{"compound": "a bilayer of GaSe-type Ga2SeTe (Te-Ga-Ga-Se from the bottom) on GaSe-type Ga2SeTe (Se-Ga-Ga-Te from the bottom) in AbbA CbbC stacking", "system": "sites lettered from the bottom, anions in capitals", "method": "rev-vdW-DF2", "remark": "not checked against measurements; sensitive to the choice of valence shells", "energy vs. the AbbA BaaB stacking [meV per unit cell]": 7.32, "interlayer separation measured between the facing planes of atoms [Å]": 3.471}
{"compound": "bilayer of GaSe-type Ga2SSe (Se-Ga-Ga-S from the bottom) on GaSe in AbbA AccA stacking", "system": "registry given bottom first, anions in caps, strained to a shared lattice constant a", "method": "r2SCAN+rVV10", "remark": "not checked against measurements", "energy vs. the AbbA BaaB stacking [meV per unit cell]": 64.13, "interlayer separation measured between the facing planes of atoms [Å]": 3.946, "Δφ (electrostatic potential in vacuum, above minus below) [mV]": -220.9}